Calculated properties

Formula  Space group  Functional  Result
Li2FeGeO4  Pmn21  r2SCAN+U shifted to the HSE06 gap  real part of the refractive index for E ∥ a at 589 nm 1.81; n_b(589 nm) 1.80; c-axis refractive index at 589 nm 1.81
Fe2Ga2S5  P-3m1  DFT-HSE06  calculated direct gap E_g^dir 2.10 eV
MnFe5  Cm  DFT-r2SCAN  volume per atom 12.6 A^3/atom
YRhCu  Cmcm  DFT-r2SCAN  electric field gradient V_zz at Y 4.61 ×10²¹ V/m²; quadrupole asymmetry parameter for yttrium 0.85; electric field gradient V_zz at Rh 9.96 ×10²¹ V/m²; quadrupole asymmetry parameter for rhodium 0.39; electric field gradient V_zz at Cu 5.45 ×10²¹ V/m²; quadrupole asymmetry parameter for copper 0.08
YNi2In5  Immm  DFT-r2SCAN  In 5p orbital occupancy per atom 2.2; mean energy of the filled indium 5p states measured from the Fermi level -3.68 eV
Y2FeO5  Pnma  r2SCAN+U  Y 4d orbital occupancy per atom 1.1; mean energy of the filled yttrium 4d states measured from the Fermi level -2.72 eV; Fe 3d orbital occupancy per atom 5.6; mean energy of the filled iron 3d states measured from the Fermi level -5.44 eV; O 2p orbital occupancy per atom 4.9; mean energy of the filled oxygen 2p states measured from the Fermi level -2.28 eV
Ca2TaNbN4  P2/m  DFT-r2SCAN  ε′(633 nm) 4.1; imaginary part of the relative permittivity at 633 nm 1.7
Ag3OsCl8  C222  r2SCAN+rVV10  absolute value of the spin moment μ_S at the Os site (SOC included) 1.15 μ_B